When NaInTeS [No. 9] is calculated with r²SCAN+rVV10, the V/N is 30 Å^3/atom.
When Sr3WO6 [R-3] is calculated with r2SCAN meta-GGA, the V/N is 16 Å^3/atom.
We ran r2SCAN meta-GGA on Rb₂Zn₅P₄ [No. 63] and found that its V/N is 20 Å^3/atom.
When Sr4CuIn3 [Pmm2] is calculated with r2SCAN meta-GGA, the V/N is 34 Å^3/atom.
When In3Ga [Pmmn] is calculated with r2SCAN meta-GGA, the V/N is 25 Å^3/atom.
When RbK₂Gd(AsO₄)₂ [No. 164] is calculated with r2SCAN meta-GGA, the V/N is 17 Å^3/atom.
We ran r2SCAN meta-GGA on CaLaPd₂ [No. 123] and found that its V/N is 23 Å^3/atom.
When YI₄ [No. 12] is calculated with r²SCAN+rVV10, the V/N is 50 Å^3/atom.
We ran r²SCAN+rVV10 on Y₆SbAs₂Te₃ [No. 12] and found that its V/N is 28 Å^3/atom.
When ScZr₂Fe [No. 44] is calculated with r2SCAN meta-GGA, the V/N is 20 Å^3/atom.
We ran r2SCAN meta-GGA on LiPu2F8 [C2/m] and found that its V/N is 13 Å^3/atom.
We ran r2SCAN meta-GGA on WFe₁₄Ge [No. 65] and found that its V/N is 12 Å^3/atom.